Calculated properties

Q: What does r2SCAN + SOC give for CaB4Se7 [Pmn2_1]?
A: The VB spin splitting is 0.00 meV and the spin splitting Δ_CB is 8 meV.

Task: estimate the r²SCAN result for BaSrZnN2 [I4mm].
Answer: absolute value of eQV_zz/h at the strontium nucleus 46.2 MHz, highest-frequency Sr NQR line 7.71 MHz, V_zz at the Zn nucleus -20.6 ×10²¹ V/m², asymmetry parameter η of the Zn EFG tensor 0.00, absolute value of eQV_zz/h at the zinc nucleus 60.7 MHz and highest-frequency Zn NQR line 18.2 MHz

Task: estimate the r²SCAN result for the 193Ir Mössbauer parameters of Ti2NiIrCu2Ga2 [P-4m2].
Answer: Ir isomer shift δ (vs. Ir metal) 1.04 mm/s

Q: What does r2SCAN+rVV10 shifted to the HSE06 gap give for Pb2CuO2BrCl [Cm]?
A: The 589 nm refractive index along an indicatrix axis inclined at 9° to a is 2.47, the refractive index along the b axis at 589 nm is 2.61 and the refractive index at 589 nm nearly normal to the ab plane is 2.66.

Q: What does r²SCAN give for La2Ir2Al [Immm]?
A: The reflectivity at 450 nm is 48 %, the reflectivity at 550 nm is 44 %, the reflectivity at 633 nm is 47 % and the reflectivity at 650 nm is 48 %.

Q: What does r2SCAN+rVV10 give for C10H21Cl2N3OPt [P-1]?
A: The m_e* is 7.80 m₀.

Q: What does r²SCAN give for LaZnGe [P6_3/mmc]?
A: The average imaginary part of the interband relative permittivity (800–2500 nm) is 20.

Task: estimate the HSE06 result for Nb2CBi2 [R-3m].
Answer: calculated E_gap 0.00 eV

Task: estimate the r2SCAN + SOC result for Ca2HgCl6 [C2/m].
Answer: r2SCAN gap with SOC 2.92 eV

Q: What does r2SCAN+rVV10 give for Rb2NaPbCl5 [Cmc2_1]?
A: The formation energy relative to the convex hull is 37 meV/atom, the energy of cohesion is 3.34 eV/atom, the density ρ is 3.58 g/cc and the DFT+SOC formation energy is -1.926 eV/atom.

Task: estimate the HSE06 result for CuTaF6 [R-3].
Answer: calculated E_gap 2.79 eV

Task: estimate the r²SCAN result for BaBi2O6 [Fddd].
Answer: minimum Bi–O interatomic distance 2.11 Å and minimum Ba–O interatomic distance 2.64 Å

Task: estimate the r²SCAN result for Al2SnO4 [Ama2].
Answer: bulk elastic modulus 65 GPa

Task: estimate the r²SCAN result for CoIr3Ga4 [I4/mmm].
Answer: abs(m_spin) on Co (SOC) 1.33 μ_B

Q: What does r²SCAN give for YVNi2Sn2 [Pmn2_1]?
A: The minimum V–Ni interatomic distance is 2.30 Å, the minimum Ni–Sn interatomic distance is 2.48 Å and the minimum Y–Ni interatomic distance is 2.72 Å.

Q: What does r²SCAN give for Ba2YTiO6 [Fm-3m]?
A: The magnetic moment on the titanium atom is -0.04 μ_B and the magnetic moment on the oxygen atom is 0.17 μ_B.

Task: estimate the r²SCAN result for Bi3TeO7 [C222_1].
Answer: V_zz at the Te nucleus 7.32 ×10²¹ V/m² and asymmetry parameter η of the Te EFG tensor 0.17

Task: estimate the r2SCAN+U result for Cr2SiO4 [Fddd].
Answer: m_e* 1.90 m₀

Q: What does HSE06 give for Pb2CuNpO8 [C2/m]?
A: The calculated E_gap is 2.10 eV.

Task: estimate the r²SCAN result for NaLiZnP2O7 [C222_1].
Answer: absolute value of eQV_zz/h at the lithium nucleus 0.093 MHz, highest-frequency Li NQR line 0.047 MHz, V_zz at the Zn nucleus -0.63 ×10²¹ V/m², asymmetry parameter η of the Zn EFG tensor 0.52, absolute value of eQV_zz/h at the zinc nucleus 1.85 MHz and highest-frequency Zn NQR line 0.530 MHz

Task: estimate the r²SCAN result for Ca6AuIn2 [P4_2/mnm].
Answer: unscreened Drude plasma energy 1.74 eV, minimum unscreened plasma energy over polarizations 1.30 eV, lowest plasmon frequency 10.45 eV, LSPR quality factor −ε′/ε″ (λ = 633 nm) 0.84, solar absorptance at zero transmittance 34 % and luminous transmittance of a 10 nm thick film 39 %

Q: What does r2SCAN+rVV10 give for NaIrCl6 [C2/c]?
A: The hole effective mass along [001] is 1.7 m₀, the hole effective mass along [010] is 3.7 m₀ and the m_h* (⊥ bc plane) is 34 m₀.

Q: What does r²SCAN give for Ni2AuIn4 [R-3m]?
A: The minimum Ni–Au interatomic distance is 2.63 Å and the minimum Ni–In interatomic distance is 2.63 Å.

Task: estimate the r2SCAN+rVV10 result for La3YS6 [R-3].
Answer: V_zz at the La nucleus -8.20 ×10²¹ V/m², asymmetry parameter η of the La EFG tensor 0.30, absolute value of eQV_zz/h at the lanthanum nucleus 40.9 MHz and highest-frequency La NQR line 8.67 MHz